Simulation summary

[HSE06] AgGaS2 in Pna21, Ag vacancy: acceptor level (0/-) above Ev = 0.12 eV, acceptor level (0/-) below Ec = 2.26 eV
[HSE06] rhombohedral RbTmO2 in R-3m, no. 166, O self-interstitial (O_i) (remark: 4f levels left out): donor level (+/0) above Ev = 0.69 eV, donor level (+/0) below Ec = 4.47 eV, transition level (0/2-) above Ev = 3.34 eV, transition level (0/2-) below Ec = 1.81 eV
[HSE06] hexagonal LiMg4Os2H13 in P63/mmc, no. 194, antisite Li on the Mg sublattice (LiMg), site 4f at 1/3 2/3 0.55: transition level (+/-) above Ev = 1.34 eV, transition level (+/-) below Ec = 3.25 eV
[r²SCAN with HSE06 band edges] BaCu6Ge2S8 in Pbcm, N on S's site, site 4d at 0.42 0.77 0.25 (remark: further charges may be stable): acceptor level (0/-) above Ev = 0.29 eV, acceptor level (0/-) below Ec = 1.80 eV
[HSE06] cuprite (Cu2O), Zn substituting for Cu (ZnCu): donor level (+/0) above Ev = 1.35 eV, donor level (+/0) below Ec = 0.68 eV, acceptor level (0/-) above Ev = 1.95 eV, acceptor level (0/-) below Ec = 0.08 eV
[r²SCAN with HSE06 band edges] cubic ordered GaAs0.25P0.75 in P-43m, no. 215, antisite As on the Ga sublattice (AsGa): double donor level (2+/+) above Ev = 0.57 eV, double donor level (2+/+) below Ec = 1.37 eV, donor level (+/0) above Ev = 1.00 eV, donor level (+/0) below Ec = 0.94 eV, acceptor level (0/-) above Ev = 1.91 eV, acceptor level (0/-) below Ec = 0.03 eV
[HSE06] M'-LuTaO4, antisite Ta on the Lu sublattice (TaLu): double acceptor level (-/2-) above Ev = 5.28 eV, double acceptor level (-/2-) below Ec = 0.47 eV, triple acceptor level (2-/3-) above Ev = 5.66 eV, triple acceptor level (2-/3-) below Ec = 0.10 eV
[HSE06] trigonal AgScS2 in P-3m1, no. 164, P substituting for S (PS): donor level (+/0) above Ev = 0.16 eV, donor level (+/0) below Ec = 1.77 eV, acceptor level (0/-) above Ev = 0.40 eV, acceptor level (0/-) below Ec = 1.54 eV
[HSE06] monoclinic LiAlSi2O6 in C2/c, no. 15, Ti substituting for Al (TiAl): donor level (+/0) above Ev = 3.70 eV, donor level (+/0) below Ec = 3.84 eV, acceptor level (0/-) above Ev = 6.08 eV, acceptor level (0/-) below Ec = 1.46 eV, transition level (-/3-) above Ev = 7.12 eV, transition level (-/3-) below Ec = 0.42 eV
[HSE06] monoclinic ordered CdSnSb0.5P1.5 in C2, no. 5, O substituting for Sb (OSb) (remark: further charges may be stable): transition level (+/-) above Ev = 0.76 eV, transition level (+/-) below Ec = 0.04 eV
[HSE06] BaZn(CO3)F2 in P63/m, F on O's site (remark: further charges may be stable): transition level (+/-) above Ev = 4.24 eV, transition level (+/-) below Ec = 2.91 eV
[HSE06] MgZrN2 in R-3m, S on N's site (remark: further charges may be stable): donor level (+/0) above Ev = 2.04 eV, donor level (+/0) below Ec = 0.00 eV
[DD-RSH-CAM] orthorhombic CdBeSe2 in Pna21, no. 33, Be self-interstitial (Be_i): double donor level (2+/+) above Ev = 2.20 eV, double donor level (2+/+) below Ec = 1.11 eV, donor level (+/0) above Ev = 2.93 eV, donor level (+/0) below Ec = 0.38 eV, acceptor level (0/-) above Ev = 2.93 eV, acceptor level (0/-) below Ec = 0.38 eV
[HSE06] rhombohedral Ba3Al3As5 in R-3c, no. 167, O substituting for As (OAs), site 18e at 0.63 0 0.25: transition level (+/-) above Ev = 1.56 eV, transition level (+/-) below Ec = 0.39 eV
[r²SCAN with HSE06 band edges] monoclinic Ba2WO3F4 in Cc, no. 9, antisite O on the F sublattice (OF), site 4a at 0.19 0.08 0.89: double donor level (2+/+) above Ev = 0.88 eV, double donor level (2+/+) below Ec = 4.42 eV, donor level (+/0) above Ev = 1.78 eV, donor level (+/0) below Ec = 3.51 eV, acceptor level (0/-) above Ev = 2.08 eV, acceptor level (0/-) below Ec = 3.21 eV
[r²SCAN with HSE06 band edges] cubic Ca6SnO8 in Fm-3m, no. 225, antisite Ca on the Sn sublattice (CaSn) (remark: further charges may be stable): double acceptor level (-/2-) above Ev = 2.01 eV, double acceptor level (-/2-) below Ec = 2.90 eV